According to r²SCAN, the recoil ejection of Si from the surface of (2×1) Si(100) dimer surface with NH2–dimer–H units, NH2 consistently on the same side of the row (kick along the outward normal to Si, 4 Si-Si bonds to the surface, 3.49 Å below the highest atom, 1.18 nm² cell at 0 K) (remark: this method missed its lab check on differences between elements' cohesive energies) has a neutral Si removal energy at frozen geometry of 8.92 eV.